Simulation summary

* CsSbN2 (Fd-3m): PET-OMat-S (machine-learned potential) (remark: without LO-TO splitting) ω_max(Γ) 970 1/cm